Crystal	Symmetry	Case	Method	Result
nickel monosilicide	Pnma, No. 62	Al_Si–C_Ni pair with C off-center, MnP structure, supercell of 96 lattice sites, interatomic distance 4.11 Å, site-to-site distance 4.09 Å, 1 shared host neighbour(s), C bonded to 4 Si and 1 Ni	r²SCAN	relaxation volume change ΔV_rel on pairing -0.2 Å³; max. displacement of a matrix atom 0.63 Å; partial charge on aluminum from Bader analysis 1.92 e; minimum Al-Ni distance 2.38 Å; displacement of Al from the ideal lattice site 0.11 Å; partial charge on carbon from Bader analysis -2.54 e
molybdenum	Im3̄m, No. 229	N_i–S_Mo defect pair, 108-atom host supercell, defects separated by 3.66 Å, no host atom adjacent to both, 4 molybdenum atoms next to the nitrogen	r²SCAN	relaxation volume change ΔV_rel on pairing 0.5 Å³; max. displacement of a matrix atom 0.38 Å; partial charge on nitrogen from Bader analysis -1.51 e; minimum N-Mo distance 1.93 Å; partial charge on sulfur from Bader analysis -1.03 e; minimum S-Mo distance 2.52 Å